gaseous NiCl2(thf), name: dichloro(tetrahydrofuran)nickel | ωB97M-V//ωB97X-D3(BJ) | Cl 3p character of the orbital vacated on vertical ionization 73 % | Ni 3d character of the orbital vacated on vertical ionization 26 % | √⟨r²⟩ of the orbital emptied upon vertical ionization 2.1 angstrom
gaseous SnCl4(PMe3), name: tetrachloro(trimethylphosphine)tin | ωB97M-V//ωB97X-D3(BJ) | Cl 3p character of the orbital vacated on vertical ionization 43 % | P 3p character of the orbital vacated on vertical ionization 34 % | C 2p character of the orbital vacated on vertical ionization 7 % | H 1s character of the orbital vacated on vertical ionization 6 % | P 3s character of the orbital vacated on vertical ionization 6 % | √⟨r²⟩ of the orbital emptied upon vertical ionization 2.4 angstrom
gaseous IrCl3(OH), name: trichloro(hydroxo)iridium | ωB97M-V//ωB97X-D3(BJ) (remark: spin-contaminated) | Cl 3p character of the orbital vacated on vertical ionization 50 % | Ir 5d character of the orbital vacated on vertical ionization 39 % | O 2p character of the orbital vacated on vertical ionization 10 % | √⟨r²⟩ of the orbital emptied upon vertical ionization 1.7 angstrom
gaseous ZrCl4(NHMe2), name: tetrachloro(dimethylamine)zirconium | ωB97M-V//ωB97X-D3(BJ) | Cl 3p character of the orbital vacated on vertical ionization 98 % | √⟨r²⟩ of the orbital emptied upon vertical ionization 2.2 angstrom
gaseous PCl3, name: phosphorus trichloride | ωB97M-V//ωB97X-D3(BJ) | Cl 3p character of the orbital vacated on vertical ionization 54 % | P 3p character of the orbital vacated on vertical ionization 27 % | P 3s character of the orbital vacated on vertical ionization 18 % | √⟨r²⟩ of the orbital emptied upon vertical ionization 1.9 angstrom
gaseous TiCl4(OMe2), name: tetrachloro(dimethyl ether)titanium | ωB97M-V//ωB97X-D3(BJ) | Cl 3p character of the orbital vacated on vertical ionization 98 % | √⟨r²⟩ of the orbital emptied upon vertical ionization 2.1 angstrom
gaseous CH2ClCH2Cl, name: 1,2-dichloroethane | ωB97M-V//ωB97X-D3(BJ) | Cl 3p character of the orbital vacated on vertical ionization 83 % | C 2p character of the orbital vacated on vertical ionization 12 % | √⟨r²⟩ of the orbital emptied upon vertical ionization 2.3 angstrom
gaseous GaCl3(AsH3), name: (arsine)trichlorogallium | ωB97M-V//ωB97X-D3(BJ) | Cl 3p character of the orbital vacated on vertical ionization 59 % | As 4p character of the orbital vacated on vertical ionization 28 % | As 4s character of the orbital vacated on vertical ionization 6 % | H 1s character of the orbital vacated on vertical ionization 5 % | √⟨r²⟩ of the orbital emptied upon vertical ionization 2.5 angstrom
gaseous WHCl5, name: pentachlorohydridotungsten | ωB97M-V//ωB97X-D3(BJ) | Cl 3p character of the orbital vacated on vertical ionization 68 % | H 1s character of the orbital vacated on vertical ionization 16 % | W 5d character of the orbital vacated on vertical ionization 14 % | √⟨r²⟩ of the orbital emptied upon vertical ionization 2.2 angstrom
gaseous InH2Cl, name: chlorodihydridoindium | ωB97M-V//ωB97X-D3(BJ) | Cl 3p character of the orbital vacated on vertical ionization 67 % | H 1s character of the orbital vacated on vertical ionization 28 % | √⟨r²⟩ of the orbital emptied upon vertical ionization 1.9 angstrom
gaseous GeCl2(NHMe2), name: dichloro(dimethylamine)germanium | ωB97M-V//ωB97X-D3(BJ) | Cl 3p character of the orbital vacated on vertical ionization 38 % | Ge 4s character of the orbital vacated on vertical ionization 27 % | Ge 4p character of the orbital vacated on vertical ionization 24 % | N 2p character of the orbital vacated on vertical ionization 6 % | √⟨r²⟩ of the orbital emptied upon vertical ionization 2.0 angstrom
gaseous BCl3(PH3), name: trichloro(phosphine)boron | ωB97M-V//ωB97X-D3(BJ) | Cl 3p character of the orbital vacated on vertical ionization 70 % | P 3p character of the orbital vacated on vertical ionization 19 % | P 3s character of the orbital vacated on vertical ionization 5 % | √⟨r²⟩ of the orbital emptied upon vertical ionization 2.1 angstrom